{"formula": "face-centered cubic elemental rhodium", "case": "Sc_Rh defect", "xc": "RPBE", "remark": "the same calculation in PBEsol missed its lab check", "relaxation volume [Å³]": 4.5, "slope of the formation energy with tensile biaxial strain in the (111) plane [meV/%]": -100, "slope of the formation energy with tensile strain under uniaxial stress along [100] [meV/%]": -27}
{"formula": "W (110), bare", "case": "reaction Ru(chd)(CO)3 → C9H7O3Ru* + H* (by C-H scission; Ru(chd)(CO)3 = tricarbonyl(1,3-cyclohexadiene)ruthenium), lateral cell area 1.13 nm², under 10 Pa of gas", "xc": "transition-state theory on rev-vdW-DF2//r2SCAN+rVV10", "remark": "this method missed its lab check on sticking probabilities; assumes that the H is carried off; with estimated vibrations", "log10 of the net rate per site in s⁻¹, ignoring competing reactions (150 °C)": -5.7, "log10 of the net rate per site in s⁻¹, ignoring competing reactions (250 °C)": -2.1, "log10 of the net rate per site in s⁻¹, ignoring competing reactions (350 °C)": 0.3, "log10 of the net rate per site in s⁻¹, ignoring competing reactions (450 °C)": 2.1}
{"formula": "CN adsorbed on Si-terminated NiSi2(111)", "xc": "rev-vdW-DF2", "shortest bond from adsorbate C to surface Si [Å]": 1.85, "C-N bond length within the adsorbate [Å]": 1.17}
{"formula": "fluorinated beta-Ga2O3(010), 11.6 F/nm²", "case": "ligand transfer F* + BCl3 → Cl* + BFCl2, which hands Cl to a top Ga atom (originally bonded to 3 F and 2 O; already with 1 Cl in place of as many F), in-plane supercell area: 1.37 nm2", "xc": "r2SCAN+rVV10", "remark": "the surface is metastable, as it has a lower form", "zero-point correction to the adsorption energy before reaction [eV]": 0.04}
{"formula": "α-In2Se3-type In2S3 monolayer", "case": "at +1% biaxial strain, in a form with sixfold metals and the middle anion moved towards a lower metal, on the polar form's lattice", "xc": "r2SCAN+rVV10", "remark": "not checked against measurements", "energy relative to the polar form [meV per 5-atom cell]": 2.90}
{"formula": "AlN(0001), with NH2 on three in four of the top Al atoms and NH3 on the rest", "case": "reaction Mo(cht)(CO)3 → Mo(cht)(CO)2* + CO (Mo(cht)(CO)3 = tricarbonyl(cycloheptatriene)molybdenum), 1.00 nm² cell, gas at 10 Pa", "xc": "transition-state theory on r2SCAN+rVV10", "remark": "not checked against measurements; the polar slab has an unscreened field", "Arrhenius activation energy of desorption of the gaseous product (250 °C) [eV]": 0.12, "log10 of the prefactor of desorption of the gaseous product in s⁻¹ (250 °C)": 13.6, "log10 of the rate constant of desorption of the gaseous product in s⁻¹ (250 °C)": 12.5}
{"formula": "Pca2₁ Hf0.5Zr0.5O2 with 6.25% La on cation sites, compensated by vacancies on 1.56% of O sites", "case": "(001) film, +2% biaxial strain, Hf15Zr15La2O63 SQS cell, single domain, axis 1 = long axis, axis 3 ∥ P (fluorite reference)", "xc": "PBEsol", "remark": "not checked against measurements", "elastic constant C44 [GPa]": 76, "elastic constant C55 [GPa]": 56, "elastic constant C66 [GPa]": 86}
{"formula": "gas-phase dissociative electron attachment e⁻ + Hf(NMe2)(OH)2 → Hf(NMe2)(OH)⁻ + OH", "xc": "B2GP-PLYP-D3(BJ)//ωB97X-D3(BJ)", "remark": "not checked against measurements", "thermochemical threshold energy at 0 K [eV]": 5.42}